First-principles data

- YScAl2N4 (R3m): DFT (PBEsol) (remark: doubtful: the gap is so narrow that the bands may be inverted) effective mass of electrons 0.30 m₀